First-principles data

According to RPBE + transition-state theory with a kT/h prefactor, a Si dangling bond (backed by one Ge, one O and one Si) near the interface of HfO2/SiO2 on Si0.5Ge0.5(001) strained to Si (0.4 Å into the Si0.5Ge0.5 from interface 4, the lower (001) face of Si0.5Ge0.5 against SiO2, total charge 0, reaction: Si-H + H′2 → Si-H′ + HH′) (remark: one path at one site in one model; the products have a lower arrangement; the same calculation in HSE06 missed its lab check) has a common logarithm of the zero-point-corrected back-reaction rate in s⁻¹ at 125 °C of -6.7 and a common logarithm of the zero-point-corrected back-reaction rate in s⁻¹ at 400 °C of 1.6.

According to r2SCAN+rVV10 + transition-state theory with a kT/h prefactor, a germanium dangling bond with two Si back-bonds and one Ge back-bond near the SiO2/Si0.75Ge0.25(001) interface, Si0.75Ge0.25 relaxed (0.9 Å into the Si0.75Ge0.25 from interface 1, total charge 0, reaction: Ge• + HF → Ge-F + H) (remark: one path at one site in one model; the released atom ends up bonded, not free; the products have a lower arrangement; not checked against measurements) has a common logarithm of the zero-point-corrected back-reaction rate in s⁻¹ at 125 °C of 3.4 and a common logarithm of the zero-point-corrected back-reaction rate in s⁻¹ at 400 °C of 7.5.

At the HSE06 + transition-state theory with a kT/h prefactor level, an N dangling bond (backed by two Si) near the interface of Si3N4 on Si(001) (1.6 Å into the amorphous Si3N4 from interface 1, total charge +1, reaction: N-H → bare N + H in a nearby bond) (remark: one path at one site in one model; the bonds that change differ from those named; the products have a lower arrangement; a carrier stays in the bands, so the reacting atoms have another charge; not checked against measurements) shows a common logarithm of the zero-point-corrected back-reaction rate in s⁻¹ at 125 °C of 6.4 and a common logarithm of the zero-point-corrected back-reaction rate in s⁻¹ at 400 °C of 9.3.

According to HISS + transition-state theory with a kT/h prefactor, Si dangling bond with two Si and one O back bonds near the Si(001)/Al2O3 interface (0.6 Å into the Si from interface 1, the upper (001) face of Si against Al2O3, total charge 0, reaction: Si• + H2S → Si-SH + H) (remark: one path at one site in one model; the bonds that change differ from those named; the released atom ends up bonded, not free; only one step of a longer route, starting from an intermediate; not checked against measurements) has a common logarithm of the zero-point-corrected back-reaction rate in s⁻¹ at 125 °C of 9.4 and a common logarithm of the zero-point-corrected back-reaction rate in s⁻¹ at 400 °C of 11.1.

At the RPBE + transition-state theory with a kT/h prefactor level, a near-interface Si dangling-bond defect backed by one Si and two O in SiO2 on Si(111) (1.4 Å into the amorphous SiO2 from interface 1, total charge 0, reaction: Si• + HCl → Si-Cl + H) (remark: one path at one site in one model; the released atom ends up bonded, not free; more than one step, with one saddle converged; not checked against measurements) shows a common logarithm of the zero-point-corrected back-reaction rate in s⁻¹ at 125 °C of -2.0 and a common logarithm of the zero-point-corrected back-reaction rate in s⁻¹ at 400 °C of 4.3.

At the HSE06 + transition-state theory with a kT/h prefactor level, an O vacancy near the interface of Al2SiO5 on GaN(0001) (3.0 Å into the amorphous Al2SiO5 from interface 1, the Ga face, (0001), of GaN against Al2SiO5, total charge +1, reaction: H in the O vacancy → the vacancy + H on a nearby anion) (remark: one path at one site in one model; the products have a lower arrangement; not checked against measurements) shows a common logarithm of the zero-point-corrected back-reaction rate in s⁻¹ at 125 °C of 3.5 and a common logarithm of the zero-point-corrected back-reaction rate in s⁻¹ at 400 °C of 7.6.

At the r2SCAN + transition-state theory with a kT/h prefactor level, Ge dangling bond with two Ge and one O back bonds near the Ge(001)/SiO2 interface (0.6 Å into the Ge from interface 1, total charge 0, reaction: Ge• + NH3 → Ge-NH2 + H) (remark: one path at one site in one model; the bonds that change differ from those named; the released atom ends up bonded, not free; not checked against measurements) shows a common logarithm of the zero-point-corrected back-reaction rate in s⁻¹ at 125 °C of 9.6 and a common logarithm of the zero-point-corrected back-reaction rate in s⁻¹ at 400 °C of 11.2.

At the HSE06 + transition-state theory with a kT/h prefactor level, an As dangling bond with one As, one Ga and one In back-bond near the Al2O3/As-terminated In0.5Ga0.5As(001) interface (1.4 Å into the In0.5Ga0.5As from interface 2, the lower As-terminated (001) face of In0.5Ga0.5As against Al2O3, total charge 0, reaction: As-H + H′2 → As-H′ + HH′) (remark: one path at one site in one model; an end point may not be fully relaxed; more than one step, with one saddle converged; not checked against measurements) shows a common logarithm of the zero-point-corrected back-reaction rate in s⁻¹ at 125 °C of 3.0 and a common logarithm of the zero-point-corrected back-reaction rate in s⁻¹ at 400 °C of 7.3.

At the r2SCAN + transition-state theory with a kT/h prefactor level, a Si dangling bond (backed by two Si and one Ge, a centre of the Pb family) near the interface of SiO2 on biaxially strained Si0.5Ge0.5(001) (in-plane lattice constant of Si) (0.9 Å into the Si0.5Ge0.5 from interface 1, total charge 0, reaction: Si-H + HF → Si-F + H2) (remark: one path at one site in one model; the products have a lower arrangement; not checked against measurements) shows a common logarithm of the zero-point-corrected back-reaction rate in s⁻¹ at 125 °C of -12.0 and a common logarithm of the zero-point-corrected back-reaction rate in s⁻¹ at 400 °C of -1.6.